SiO2 (amorphous, dried, strained and exposed Si, free OH: 1.4/nm²), Xe atom (in FXe; bonded to F, and to O of the surface) of reacted XeF2 (split into FXe (on O) and F (on Si)), coverage 0.69 per nm² by PBEsol ΔSCF on r2SCAN+rVV10 geometries (remark: not checked against measurements; one small patch, and a learned potential made the glass; the surface is metastable, as it has a lower form; other products may be lower; less sure, as electrons probably drifted into a level that the hole pulls down) → xenon 3d5/2 core-electron binding energy shift (ΔCEBE) from Xe bonded to 2 F in gaseous XeF2 -1.30 eV
F/a-Al2O3 at 7.2 F atoms nm⁻², Xe atom (no bond to the surface) of reacted XeF2 (split into Xe (with no bond to the surface) and 2 × F (on Al)), coverage 0.90 per nm² by HSE06 ΔSCF on r2SCAN+rVV10 geometries (remark: not checked against measurements; one small patch, and a learned potential made the glass; the surface is metastable, as it has a lower form; other products may be lower) → xenon 3d5/2 core-electron binding energy shift (ΔCEBE) from Xe bonded to 2 F in gaseous XeF2 -3.96 eV
pristine (-111) facet of m-HfO2, Xe atom (bonded to Hf of the surface) of reacted XeF2 (split into Xe (on Hf) and 2 × F (on Hf)), coverage 0.76 per nm² by r2SCAN ΔSCF on r2SCAN+rVV10 geometries (remark: not checked against measurements; other products may be lower) → xenon 3d5/2 core-electron binding energy shift (ΔCEBE) from Xe bonded to 2 F in gaseous XeF2 -3.80 eV, Xe 3d5/2 binding-energy shift excluding final-state relaxation, relative to Xe coordinated to 2 F in gaseous XeF2 -2.61 eV, final-state contribution to the Xe 3d5/2 core-level shift relative to Xe bonded to 2 F in gas-phase XeF2 -1.19 eV
(111) face of silicon whose topmost atoms each carry a single hydrogen atom, Xe atom (no bond to the surface) of reacted XeF2 (split into Xe (with no bond to the surface), F (on Si) and HF (with H from the slab, with no bond to the surface)), coverage 0.87 per nm² by r2SCAN ΔSCF on r2SCAN+rVV10 geometries (remark: not checked against measurements; other products may be lower) → xenon 3d5/2 core-electron binding energy shift (ΔCEBE) from Xe bonded to 2 F in gaseous XeF2 -4.47 eV, Xe 3d5/2 binding-energy shift excluding final-state relaxation, relative to Xe coordinated to 2 F in gaseous XeF2 -3.48 eV, final-state contribution to the Xe 3d5/2 core-level shift relative to Xe bonded to 2 F in gas-phase XeF2 -0.99 eV
pristine (-111) facet of m-ZrO2, Xe atom (bonded to Zr of the surface) of reacted XeF2 (split into Xe (on Zr) and 2 × F (on Zr)), coverage 0.75 per nm² by r2SCAN ΔSCF on r2SCAN+rVV10 geometries (remark: not checked against measurements; other products may be lower) → xenon 3d5/2 core-electron binding energy shift (ΔCEBE) from Xe bonded to 2 F in gaseous XeF2 -3.90 eV, Xe 3d5/2 binding-energy shift excluding final-state relaxation, relative to Xe coordinated to 2 F in gaseous XeF2 -2.72 eV, final-state contribution to the Xe 3d5/2 core-level shift relative to Xe bonded to 2 F in gas-phase XeF2 -1.18 eV